Simulation summary

| compound | symmetry | functional | formation energy [eV/atom] |
|---|---|---|---|
| Fe11O16 | Cmc21 | r2SCAN+U | -1.66 |
| NiCuF8 | P2/c | DFT-r2SCAN | -1.37 |
| ZrFe4Al8 | I4/mmm | DFT-r2SCAN | -0.38 |
| SnCuSbS4 | Pnma | r2SCAN+rVV10 | -0.38 |